Simulation summary

Within RPBE ΔSCF on r²SCAN+rVV10 geometries, an F atom (in F3S; bonded to S; one of 3 alike) of reacted SF6 (split into F3S (on Ru), 2 × F (on Al and Ru) and F (on Al)) on bare RuAl(110) (coverage 1.00 per nm²) (remark: not checked against measurements; other products may be lower) is found to have a core-level F 1s binding-energy shift (relative to F bonded to S in gaseous SF6, after adding the adsorbate-free surface's work function) of -4.15 eV.
Within PBEsol on r²SCAN geometries, a Ru dopant on a N site (Ru_N) in dititanium nitride (space group P4_2/mnm, no. 136) (remark: not checked against measurements) is found to have a solution energy (against bulk Ru and N2) of 7.57 eV.
Within PBE0-D3(BJ) on r²SCAN+rVV10 geometries, the reaction Si-O + H2S → Si-SH + H-O of one molecule with one Si-O bond in SiO2 in non-crystalline form (at one Si–O–Si linkage of 128°, 1.64 Å breaking bond selected for a low-energy final state, target Si bonded to 4 O, leaving O to 2 Si) (remark: a learned potential made the glass) is found to have a theoretical gap of the cell at Γ (before the molecule comes) of 8.24 eV, a theoretical gap of the cell at Γ (with the molecule beside it, before it reacts) of 6.13 eV, a theoretical gap of the cell at Γ (at the transition state) of 7.40 eV and a theoretical gap of the cell at Γ (in the product) of 6.37 eV.
Lu2Ni2In (space group P4/mbm, no. 127) (r2SCAN-optimized geometry) was studied in HSE06 + Boltzmann transport with a constant mean free path (remark: the same calculation in r2SCAN missed its lab check), where its ordinary weak-field Hall coefficient at 295 K (negative if electron-like) (field along a) equals -1.36 ×10⁻¹⁰ m³/C, its ordinary weak-field Hall coefficient at 295 K (negative if electron-like) (field along c) equals 1.05 ×10⁻¹⁰ m³/C and its ordinary weak-field Hall coefficient at 295 K (negative if electron-like) (averaged over directions) equals -0.560 ×10⁻¹⁰ m³/C.
the decomposition of the BN adsorbate to B and N adatoms on mixed Al/Ni-terminated NiAl(110) was studied in optB88-vdW//rev-vdW-DF2 (remark: the same calculation in rev-vdW-DF2 missed its lab check), where its activation barrier from the adsorbed reactant equals 1.76 eV.
Within binary-encounter-Bethe (BEB) theory on Hartree-Fock orbitals with an ωB97M-V threshold, gaseous MeN=CH2 (name: N-methylmethanimine) (remark: not checked against measurements) is found to have a total electron-impact ionization cross section at 10 eV of 0.0109 Å², a total electron-impact ionization cross section at 12 eV of 0.285 Å², a total electron-impact ionization cross section at 15 eV of 0.913 Å², a total electron-impact ionization cross section at 20 eV of 2.30 Å², a total electron-impact ionization cross section at 30 eV of 4.63 Å² and a total electron-impact ionization cross section at 50 eV of 6.69 Å².
regular Ga–O bond near the interface between amorphous InGaZn4O7 and amorphous HfO2 on top of it (2.1 Å into the amorphous InGaZn4O7 from interface 1, total charge 0, reaction: Ga-O + H2 → Ga-H + H-O) was studied in HISS (remark: one path at one site in one model; not checked against measurements), where its forward barrier equals 0.35 eV.
Within r²SCAN+rVV10, HBr on bare θ-phase TaN(0001) terminating in Ta (intact molecule, surface coverage 1.12 nm^-2) (remark: this method missed its lab check; the surface is metastable, as it has a lower form; at best metastable, as a reacted form is lower in r2SCAN+rVV10) is found to have an adsorption energy (negative if bound) of -0.52 eV.
Within PBEsol ΔSCF on r²SCAN+rVV10 geometries, an N atom (bonded to 2 C, and to Si of the surface) of intact adsorbed pyridine on amorphous Si3N4 (NH2: 4.3 nm⁻², NH: 4.3 nm⁻²) (adsorbate coverage of 0.86 per nm²) (remark: not checked against measurements; one small patch, and a learned potential made the glass; the surface is metastable, as it has a lower form; less sure, as electrons probably drifted into a level that the hole pulls down) is found to have a core-level N 1s binding-energy shift (relative to N bonded to 2 C in gaseous pyridine) of -0.50 eV.
Within ωB97M-V, the gas-phase reaction Ru(hfac)2(CO)2 + H2 → RuH(hfac)(CO)2 + Hhfac (hfac: hexafluoroacetylacetonato) (remark: not checked against measurements; the saddle lies below the separated products; oxidative addition wasn't searched) is found to have an activation enthalpy at 298 K (one step, from separated reactants) of 73.8 kJ/mol, a Gibbs energy of activation at 298 K and 1 bar (one step, from separated reactants) of 109 kJ/mol, a Gibbs energy of activation at 500 K and 1 bar (one step, from separated reactants) of 135 kJ/mol, a Gibbs energy of activation at 700 K and 1 bar (one step, from separated reactants) of 161 kJ/mol and an activation entropy at 298 K and 1 bar (one step, from separated reactants) of -119 J/(mol K).
An In atom (with a share of the trapped electrons; neighbours O at 2.06, 2.33, 2.33 and 2.45 Å; nearest metal Zn at 2.68 Å; 4.58 Å from the defect) at interstitial H (charge -1; as a hydroxyl; nearest metals Zn at 2.1 Å, Ga at 2.4 Å, In at 2.5 Å, Zn at 2.6 Å and Zn at 2.7 Å) in am-InGaZnO4 was studied in DFT (r2SCAN) (remark: a learned potential made the glass; metals trap two of the electrons, and in HSE06 such forms are almost never as stable as charge +1; includes a lasting rearrangement of the glass), where its gain of s electrons in the atom's sphere (relative to the same atom without the defect) equals 0.16.
H transfer from adsorbed H2O2 to adsorbed acac, giving Hacac* + OOH*, on Rh(111) (Hacac: acetylacetone (enol), acac: acetylacetonate) was studied in optB88-vdW//rev-vdW-DF2 (remark: the same calculation in rev-vdW-DF2 missed its lab check; the path may rise further; only an estimate, as no saddle converged; the top lies below the separated reactants or products), where its activation barrier from the separately adsorbed reactants equals -0.06 eV.
A N–H defect pair (N_O–H_i) in wurtzite zinc(II) oxide (charge +1, spin 1/2, about Cs symmetry, nucleus: Zn with 3 O at 1.90 to 1.93 Å and 1 H at 2.09 Å, 2.76 Å from the atom with the most spin) was studied in DD-PBE0 on HSE06 geometries (remark: the isotropic part lacks core polarization), where its isotropic ⁶⁷Zn hyperfine coupling a equals -8.47 MHz and its axial ⁶⁷Zn hyperfine coupling b (A∥ = a + 2b) equals 0.95 MHz.
Within r²SCAN ΔSCF on r²SCAN+rVV10 geometries, a surface Ru atom (bonded to 9 Ru, and to O of the adsorbate; level with the adsorbate-free surface's top heavy atom) beside reacted WOCl4 (split into Cl3OW (on Ru) and Cl (on Ru)) on bare Ru(0001) surface (adsorbate coverage of 0.99 per nm²) (remark: its lab check passed, but had no case like this; other products may be lower) is found to have a core-level Ru 3d5/2 binding energy (from the Fermi level, calibrated to one measured line) of 279.92 eV, a core-level Ru 3d5/2 binding-energy shift (relative to the substrate's own line) of -0.07 eV, an initial-state part of the Ru 3d5/2 shift (relative to the substrate's own line) of -0.03 eV and a final-state (screening) part of the Ru 3d5/2 shift (relative to the substrate's own line) of -0.04 eV.
the gas-phase reaction Zn(OEt)2 + NH3 → Zn(NH2)(OEt) + EtOH was studied in ωB97M(2)//PBE0-D3(BJ) (remark: not checked against measurements; the saddle lies below the separated products; the reactants first form a complex; the barrier from the reactants' complex may be much higher), where its activation enthalpy at 298 K (one step, from separated reactants) equals -3.3 kJ/mol.
a substrate-free Hf0.5Zr0.5O2 film with a thickness of 2 cation layers, cut parallel to the (100) plane of the polar Pca21 crystal (unpassivated surfaces, lateral cell optimized, polar direction c, Hf and Zr ordered in alternate layers, areas and face polarities refer to the film as cut) was studied in r²SCAN+rVV10 (remark: not checked against measurements; the film left that phase as it relaxed, and what it became depends on the search), where its effective coordination number in cation layer 1 (counted from the polarization's positive face) equals 4.9 and its effective coordination number in cation layer 2 (counted from the polarization's positive face) equals 4.9.